Calculations on K5SeCl3 (P-62m) with LDA yield a lattice constant a of 9.810 Å, a c-axis lattice parameter of 4.355 Å, a ρ of 1.742 g cm⁻³ and a mean nearest-neighbor separation of 2.972 Å.
With HSE06@PBE, we obtain for rhombohedral Sr3MgPtO6 (No. 167) (uniaxially strained by +1.6% along [1-100]) a calculated E_gap of 4.6 eV.
Calculations on tetragonal Ba2ZrPbO6 (No. 123) ((001) biaxial strain, ε = -3%) with PET-OMAD-S+D3(BJ) (machine-learned potential) yield an E_strain of 28.49 meV/atom and a mean biaxial stress (tension positive) of -10.92 GPa.
Calculations on monoclinic ordered Hf0.875Zr0.125C (No. 12) (under 5 GPa pressure) with PBE yield a lattice constant a of 10.36 Å, a cell length b of 4.633 Å, a c-axis lattice parameter of 9.267 Å, a ρ of 12.00 g cm⁻³, a mean nearest-neighbor separation of 2.313 Å and a shortest Zr–neighbor distance in the first coordination shell of 2.316 Å.
With HSE06, we obtain for a two-dimensional (2D) nanosheet of ordered Zr0.5Ti0.5S3 (both in-plane lattice constants changed by +1.5%) a calculated lowest direct bandgap of 1.583 eV.
Calculations on Pb2ZrTiO6 (Pmm2) (-2% uniaxial strain along [001]) with PBE (remark: doubtful) yield a directionally averaged hole effective mass (harmonic mean) of 0.570 mₑ.
With MACE-MPA-0 (machine-learned potential), we obtain for hexagonal Be3Mg (No. 187) an average volume per atom of 11 Å³ per atom.
With PBEsol, we obtain for δ-AuSn (No. 194) a K_0 of 91 GPa.
Calculations on CdZnSSe (P3m1) with PBE yield a ρ of 4.839 g cm⁻³, a mean nearest-neighbor separation of 2.487 Å, a lattice constant a of 4.092 Å, a c-axis lattice parameter of 6.835 Å and an average distance from the Zn site to its 4 nearest neighbors of 2.462 Å.
With GFN1-xTB (tight binding), we obtain for Al4SbPAs2 (Pm) (-3% biaxial strain in the (001) plane) an E_strain of 16.63 meV/atom and a mean biaxial stress (tension positive) of -4.162 GPa.
With LDA, we obtain for tetragonal CsLaO2 (No. 99) an average volume per atom of 21 Å³ per atom.
Calculations on YGa3 (Pm-3m) with PET-OMat-S (machine-learned potential) yield an E_form of -0.5 eV atom⁻¹.
Calculations on tetragonal Ta3Mo3N4 (No. 99) ([001], [110] shear strain component = +2.25%) with revPBE yield an electronic DOS in a window of about ±0.2 eV centered on the Fermi energy of 0.308 states/eV per atom.
Calculations on MgCdGa4O8 (F-43m) (-2% uniaxial strain along [110]) with AM05 (remark: doubtful) yield a directionally averaged hole effective mass (harmonic mean) of 1.010 mₑ.
With LAK, we obtain for orthorhombic Sn2PbSi (No. 25) ((001) biaxial strain, ε = +1.5%) an average volume per atom of 35 Å³ per atom.
With PBE, we obtain for Li2VNbS6 (R-3) an E_form of -0.9 eV atom⁻¹.
Calculations on rhombohedral Mg2CdZn3O6 (No. 146) (uniaxially strained by +2.4% along [0001]) with HSE03 yield a calculated E_gap of 2.6 eV.
Calculations on Cd3SnTe4 (I4/mmm) with PBE yield an E_form of -0.3 eV atom⁻¹.
With PET-MAD-S 1.6 (machine-learned potential), we obtain for trigonal ordered HgS0.5Se0.5 (No. 156) an average volume per atom of 28 Å³ per atom.
Calculations on a sheet of SnSSe with HSE06@PBE yield a calculated lowest direct bandgap of 1.583 eV.
With PBEsol, we obtain for orthorhombic Ba3Ti2SnO9 (No. 25) (uniaxially strained by +3% along [010]) an E_strain of 7.884 meV/atom and a uniaxial stress (+ tensile, − compressive) of 6.382 GPa.
With PBEsol, we obtain for MnFePtNi9 (P4mm) (-0.8% biaxial strain in the (110) plane) a lattice constant a of 3.531 Å, a c-axis lattice parameter of 10.52 Å, a ρ of 10.56 g cm⁻³, a mean nearest-neighbor separation of 2.458 Å, a shortest Fe–neighbor distance in the first coordination shell of 2.441 Å and a first-shell Fe bond distance (max.) of 2.514 Å.
Calculations on orthorhombic Fe2CoNiB2 (No. 42) with RPBE yield a calculated E_gap of 0.0 eV.
With PET-OMat-S (machine-learned potential), we obtain for CuO (P42/mmc) (+1.5% biaxial strain in the (001) plane, other dimensions held) a min. optical phonon freq. at Γ (imag. as negative) of 166.7 cm⁻¹.